Calculated properties

crystal  space group  method  result
FeY4Te  Pnma  r²SCAN  Fe spin moment magnitude (with SOC) 2.58 Bohr magnetons
MnTaB2  Pnma  r²SCAN  Mn spin moment magnitude (with SOC) 1.60 Bohr magnetons